First-principles data

We ran r2SCAN meta-GGA on cubic copper [Fm-3m, No. 225] ((100) biaxial tension, equal in-plane strains, zero out-of-plane normal stress) and found that its in-plane normal stress σ_[010] at σ_max (+ for tension) is 3.48 GPa, its in-plane normal stress component orthogonal to [010] at the stress maximum (positive if tensile) is 3.48 GPa, its shortest interatomic distance d(Cu–Cu) at the highest stress for pairs that were neighbours before straining is 2.5 angstrom and its length of the longest original Cu–Cu bond at the stress maximum is 2.65 angstrom.

We ran r2SCAN meta-GGA on GaN [P63mc] (wurtzite structure, in biaxial tension in (0001), equal strains in the plane, free along its normal) and found that its in-plane normal stress σ_[2-1-10] at σ_max (+ for tension) is 32.8 GPa, its in-plane normal stress component orthogonal to [2-1-10] at the stress maximum (positive if tensile) is 32.8 GPa, its minimum Ga–N distance at maximum stress among atoms that are neighbors in the unstrained crystal is 1.95 angstrom and its length of the longest original Ga–N bond at the stress maximum is 2.14 angstrom.